Simulation summary

Q: What does r2SCAN give for LiCu₂ in Fd-3m, #227 (spin-orbit: if heavy)?
A: The Allen-Dynes logarithmic average frequency ω_ln (r2SCAN, any SOC correction included) is 15.1 meV and the λ_ep⟨(ħω)²⟩ in r²SCAN, including any correction for spin–orbit coupling is 110 meV².

Q: What does Eliashberg theory (on r2SCAN's linear response, with PBEsol's spin-orbit correction) give for Ge₂Te₃ in R-3m, #166 (spin-orbit: if heavy)?
A: The Allen-Dynes logarithmic average frequency ω_ln (r2SCAN, any SOC correction included) is 7.2 meV, the clean-limit λ_L (r2SCAN, SOC-corrected where applicable) is 72 nm, the r2SCAN superconducting coherence length in the clean limit, including any spin-orbit correction is 62 nm, the relative spread of the superconducting gap over the Fermi surface (r2SCAN, with any SOC correction) is 18 % and the λ_ep⟨(ħω)²⟩ in r²SCAN, including any correction for spin–orbit coupling is 94 meV².

Task: estimate the r2SCAN result for Li₂PdCuH₆ in Fm-3m, #225 (spin-orbit: if heavy).
Answer: Allen-Dynes logarithmic average frequency ω_ln (r2SCAN, any SOC correction included) 56.4 meV, clean-limit λ_L (r2SCAN, SOC-corrected where applicable) 44 nm, r2SCAN superconducting coherence length in the clean limit, including any spin-orbit correction 27 nm, relative spread of the superconducting gap over the Fermi surface (r2SCAN, with any SOC correction) 23 % and λ_ep⟨(ħω)²⟩ in r²SCAN, including any correction for spin–orbit coupling 7809 meV²

Task: estimate the r2SCAN result for LiSc2O3 in Immm (spin-orbit: if heavy).
Answer: Allen-Dynes logarithmic average frequency ω_ln (r2SCAN, any SOC correction included) 37.0 meV, clean-limit λ_L (r2SCAN, SOC-corrected where applicable) 55 nm, r2SCAN superconducting coherence length in the clean limit, including any spin-orbit correction 498 nm, relative spread of the superconducting gap over the Fermi surface (r2SCAN, with any SOC correction) 131 % and λ_ep⟨(ħω)²⟩ in r²SCAN, including any correction for spin–orbit coupling 711 meV²

Q: What does r2SCAN give for ZrNbC₂ in P4/mmm, #123 (spin-orbit: if heavy)?
A: The Allen-Dynes logarithmic average frequency ω_ln (r2SCAN, any SOC correction included) is 26.7 meV, the clean-limit λ_L (r2SCAN, SOC-corrected where applicable) is 44 nm, the r2SCAN superconducting coherence length in the clean limit, including any spin-orbit correction is 58 nm, the relative spread of the superconducting gap over the Fermi surface (r2SCAN, with any SOC correction) is 77 % and the λ_ep⟨(ħω)²⟩ in r²SCAN, including any correction for spin–orbit coupling is 1225 meV².

Q: What does r2SCAN give for LiMgB₃ in R-3m, #166 (spin-orbit: if heavy)?
A: The Allen-Dynes logarithmic average frequency ω_ln (r2SCAN, any SOC correction included) is 59.7 meV, the clean-limit λ_L (r2SCAN, SOC-corrected where applicable) is 47 nm, the r2SCAN superconducting coherence length in the clean limit, including any spin-orbit correction is 47 nm, the relative spread of the superconducting gap over the Fermi surface (r2SCAN, with any SOC correction) is 183 % and the λ_ep⟨(ħω)²⟩ in r²SCAN, including any correction for spin–orbit coupling is 2739 meV².

Task: estimate the r2SCAN result for Nb₂Mo in I4/mmm, #139 (spin-orbit: if heavy).
Answer: Allen-Dynes logarithmic average frequency ω_ln (r2SCAN, any SOC correction included) 17.1 meV, clean-limit λ_L (r2SCAN, SOC-corrected where applicable) 33 nm, r2SCAN superconducting coherence length in the clean limit, including any spin-orbit correction 242 nm, relative spread of the superconducting gap over the Fermi surface (r2SCAN, with any SOC correction) 67 % and λ_ep⟨(ħω)²⟩ in r²SCAN, including any correction for spin–orbit coupling 240 meV²

Q: What does r2SCAN give for Y3CS in C2/m (spin-orbit: if heavy)?
A: The Allen-Dynes logarithmic average frequency ω_ln (r2SCAN, any SOC correction included) is 24.1 meV and the λ_ep⟨(ħω)²⟩ in r²SCAN, including any correction for spin–orbit coupling is 241 meV².

Task: estimate the r2SCAN result for ScZrTc₄ in P6₃mc, #186 (spin-orbit: if heavy).
Answer: Allen-Dynes logarithmic average frequency ω_ln (r2SCAN, any SOC correction included) 14.8 meV, clean-limit λ_L (r2SCAN, SOC-corrected where applicable) 76 nm, r2SCAN superconducting coherence length in the clean limit, including any spin-orbit correction 13 nm, relative spread of the superconducting gap over the Fermi surface (r2SCAN, with any SOC correction) 28 %, λ_ep⟨(ħω)²⟩ in r²SCAN, including any correction for spin–orbit coupling 361 meV² and thermodynamic critical magnetic field at 0 K 247 mT

Q: What does r2SCAN give for Mg₇B₁₀O₂ in R-3m, #166 (spin-orbit: if heavy)?
A: The Allen-Dynes logarithmic average frequency ω_ln (r2SCAN, any SOC correction included) is 62.4 meV, the clean-limit λ_L (r2SCAN, SOC-corrected where applicable) is 56 nm, the r2SCAN superconducting coherence length in the clean limit, including any spin-orbit correction is 46 nm, the relative spread of the superconducting gap over the Fermi surface (r2SCAN, with any SOC correction) is 173 % and the λ_ep⟨(ħω)²⟩ in r²SCAN, including any correction for spin–orbit coupling is 2907 meV².

Task: estimate the r2SCAN result for BeAl3 in Pm-3m (spin-orbit: if heavy).
Answer: Allen-Dynes logarithmic average frequency ω_ln (r2SCAN, any SOC correction included) 29.3 meV, clean-limit λ_L (r2SCAN, SOC-corrected where applicable) 21 nm, r2SCAN superconducting coherence length in the clean limit, including any spin-orbit correction 251 nm, relative spread of the superconducting gap over the Fermi surface (r2SCAN, with any SOC correction) 29 % and λ_ep⟨(ħω)²⟩ in r²SCAN, including any correction for spin–orbit coupling 644 meV²

Q: What does r2SCAN give for TiNbCu in P4/nmm, #129 (spin-orbit: if heavy)?
A: The Allen-Dynes logarithmic average frequency ω_ln (r2SCAN, any SOC correction included) is 17.3 meV, the clean-limit λ_L (r2SCAN, SOC-corrected where applicable) is 49 nm, the r2SCAN superconducting coherence length in the clean limit, including any spin-orbit correction is 78 nm, the relative spread of the superconducting gap over the Fermi surface (r2SCAN, with any SOC correction) is 60 % and the λ_ep⟨(ħω)²⟩ in r²SCAN, including any correction for spin–orbit coupling is 279 meV².

Q: What does r2SCAN give for BaCaSi4 in I-4m2 (spin-orbit: if heavy)?
A: The Allen-Dynes logarithmic average frequency ω_ln (r2SCAN, any SOC correction included) is 19.8 meV, the clean-limit λ_L (r2SCAN, SOC-corrected where applicable) is 68 nm, the r2SCAN superconducting coherence length in the clean limit, including any spin-orbit correction is 876 nm and the λ_ep⟨(ħω)²⟩ in r²SCAN, including any correction for spin–orbit coupling is 265 meV².

Task: estimate the r2SCAN result for BaZnGa in P6/mmm, #191 (spin-orbit: if heavy).
Answer: Allen-Dynes logarithmic average frequency ω_ln (r2SCAN, any SOC correction included) 9.4 meV, clean-limit λ_L (r2SCAN, SOC-corrected where applicable) 62 nm, r2SCAN superconducting coherence length in the clean limit, including any spin-orbit correction 452 nm, relative spread of the superconducting gap over the Fermi surface (r2SCAN, with any SOC correction) 53 % and λ_ep⟨(ħω)²⟩ in r²SCAN, including any correction for spin–orbit coupling 76 meV²

Task: estimate the r2SCAN result for NaC₆ in P2/m, #10 (spin-orbit: if heavy).
Answer: Allen-Dynes logarithmic average frequency ω_ln (r2SCAN, any SOC correction included) 49.8 meV, clean-limit λ_L (r2SCAN, SOC-corrected where applicable) 53 nm, r2SCAN superconducting coherence length in the clean limit, including any spin-orbit correction 12 nm, relative spread of the superconducting gap over the Fermi surface (r2SCAN, with any SOC correction) 62 % and λ_ep⟨(ħω)²⟩ in r²SCAN, including any correction for spin–orbit coupling 8708 meV²

Task: estimate the r2SCAN result for Li₂NiCuH₆ in Fm-3m, #225 (spin-orbit: if heavy).
Answer: Allen-Dynes logarithmic average frequency ω_ln (r2SCAN, any SOC correction included) 65.8 meV, clean-limit λ_L (r2SCAN, SOC-corrected where applicable) 43 nm, r2SCAN superconducting coherence length in the clean limit, including any spin-orbit correction 144 nm, relative spread of the superconducting gap over the Fermi surface (r2SCAN, with any SOC correction) 29 % and λ_ep⟨(ħω)²⟩ in r²SCAN, including any correction for spin–orbit coupling 5595 meV²

Task: estimate the r2SCAN result for vanadium monoboride in I4₁/amd, #141 (spin-orbit: if heavy).
Answer: Allen-Dynes logarithmic average frequency ω_ln (r2SCAN, any SOC correction included) 43.7 meV and λ_ep⟨(ħω)²⟩ in r²SCAN, including any correction for spin–orbit coupling 614 meV²

Q: What does r2SCAN give for NiV₂Se₆ in C2/m, #12 (spin-orbit: if heavy)?
A: The Allen-Dynes logarithmic average frequency ω_ln (r2SCAN, any SOC correction included) is 11.8 meV, the clean-limit λ_L (r2SCAN, SOC-corrected where applicable) is 128 nm, the r2SCAN superconducting coherence length in the clean limit, including any spin-orbit correction is 537 nm and the λ_ep⟨(ħω)²⟩ in r²SCAN, including any correction for spin–orbit coupling is 145 meV².

Task: estimate the r2SCAN result for Ba4Al4Ge3Si in P-6m2 (spin-orbit: if heavy).
Answer: Allen-Dynes logarithmic average frequency ω_ln (r2SCAN, any SOC correction included) 5.6 meV, clean-limit λ_L (r2SCAN, SOC-corrected where applicable) 102 nm, r2SCAN superconducting coherence length in the clean limit, including any spin-orbit correction 19 nm, relative spread of the superconducting gap over the Fermi surface (r2SCAN, with any SOC correction) 23 % and λ_ep⟨(ħω)²⟩ in r²SCAN, including any correction for spin–orbit coupling 167 meV²

Task: estimate the r2SCAN result for ScNb₂MoC₃H in R3m, #160 (spin-orbit: if heavy).
Answer: Allen-Dynes logarithmic average frequency ω_ln (r2SCAN, any SOC correction included) 35.9 meV, clean-limit λ_L (r2SCAN, SOC-corrected where applicable) 88 nm, r2SCAN superconducting coherence length in the clean limit, including any spin-orbit correction 14 nm, relative spread of the superconducting gap over the Fermi surface (r2SCAN, with any SOC correction) 46 % and λ_ep⟨(ħω)²⟩ in r²SCAN, including any correction for spin–orbit coupling 2258 meV²

Q: What does r2SCAN give for TiGe2 in P6222 (spin-orbit: if heavy)?
A: The Allen-Dynes logarithmic average frequency ω_ln (r2SCAN, any SOC correction included) is 20.6 meV, the clean-limit λ_L (r2SCAN, SOC-corrected where applicable) is 49 nm, the r2SCAN superconducting coherence length in the clean limit, including any spin-orbit correction is 2048 nm and the λ_ep⟨(ħω)²⟩ in r²SCAN, including any correction for spin–orbit coupling is 206 meV².

Q: What does r2SCAN give for Nb₁₃Ge₃ in Fm-3, #202 (spin-orbit: if heavy)?
A: The Allen-Dynes logarithmic average frequency ω_ln (r2SCAN, any SOC correction included) is 18.4 meV, the clean-limit λ_L (r2SCAN, SOC-corrected where applicable) is 102 nm, the r2SCAN superconducting coherence length in the clean limit, including any spin-orbit correction is 7 nm, the relative spread of the superconducting gap over the Fermi surface (r2SCAN, with any SOC correction) is 46 % and the λ_ep⟨(ħω)²⟩ in r²SCAN, including any correction for spin–orbit coupling is 477 meV².

Q: What does r2SCAN give for Ti₅ON₄ in I4/m, #87 (spin-orbit: if heavy)?
A: The Allen-Dynes logarithmic average frequency ω_ln (r2SCAN, any SOC correction included) is 30.9 meV, the clean-limit λ_L (r2SCAN, SOC-corrected where applicable) is 45 nm, the r2SCAN superconducting coherence length in the clean limit, including any spin-orbit correction is 43 nm, the relative spread of the superconducting gap over the Fermi surface (r2SCAN, with any SOC correction) is 67 %, the λ_ep⟨(ħω)²⟩ in r²SCAN, including any correction for spin–orbit coupling is 1043 meV² and the pair-breaking current density in the absence of defects is 117 MA/cm².

Task: estimate the r2SCAN result for Sc3AlO in Pm-3m (spin-orbit: if heavy).
Answer: Allen-Dynes logarithmic average frequency ω_ln (r2SCAN, any SOC correction included) 25.2 meV, clean-limit λ_L (r2SCAN, SOC-corrected where applicable) 63 nm, r2SCAN superconducting coherence length in the clean limit, including any spin-orbit correction 684 nm and λ_ep⟨(ħω)²⟩ in r²SCAN, including any correction for spin–orbit coupling 368 meV²

Task: estimate the r2SCAN result for LiMgB₂ in R3m, #160 (spin-orbit: if heavy).
Answer: Allen-Dynes logarithmic average frequency ω_ln (r2SCAN, any SOC correction included) 49.2 meV, clean-limit λ_L (r2SCAN, SOC-corrected where applicable) 43 nm, r2SCAN superconducting coherence length in the clean limit, including any spin-orbit correction 64 nm, relative spread of the superconducting gap over the Fermi surface (r2SCAN, with any SOC correction) 278 % and λ_ep⟨(ħω)²⟩ in r²SCAN, including any correction for spin–orbit coupling 2243 meV²

Task: estimate the r2SCAN result for BaRuGe₃ in I4mm, #107 (spin-orbit: if heavy).
Answer: Allen-Dynes logarithmic average frequency ω_ln (r2SCAN, any SOC correction included) 11.9 meV, clean-limit λ_L (r2SCAN, SOC-corrected where applicable) 73 nm, r2SCAN superconducting coherence length in the clean limit, including any spin-orbit correction 138 nm, relative spread of the superconducting gap over the Fermi surface (r2SCAN, with any SOC correction) 58 %, λ_ep⟨(ħω)²⟩ in r²SCAN, including any correction for spin–orbit coupling 136 meV² and pair-breaking current density in the absence of defects 14 MA/cm²

Task: estimate the r2SCAN result for Nb₈CuCd in P4mm, #99 (spin-orbit: if heavy).
Answer: Allen-Dynes logarithmic average frequency ω_ln (r2SCAN, any SOC correction included) 13.6 meV, clean-limit λ_L (r2SCAN, SOC-corrected where applicable) 50 nm, intrinsic coherence length ξ_0 45 nm, relative spread of the superconducting gap over the Fermi surface (r2SCAN, with any SOC correction) 42 % and λ_ep⟨(ħω)²⟩ in r²SCAN, including any correction for spin–orbit coupling 261 meV²

Q: What does r2SCAN give for RuCu₇H₆ in Fm-3m, #225 (spin-orbit: if heavy)?
A: The Allen-Dynes logarithmic average frequency ω_ln (r2SCAN, any SOC correction included) is 29.4 meV, the clean-limit λ_L (r2SCAN, SOC-corrected where applicable) is 62 nm, the r2SCAN superconducting coherence length in the clean limit, including any spin-orbit correction is 65 nm, the relative spread of the superconducting gap over the Fermi surface (r2SCAN, with any SOC correction) is 90 % and the λ_ep⟨(ħω)²⟩ in r²SCAN, including any correction for spin–orbit coupling is 2303 meV².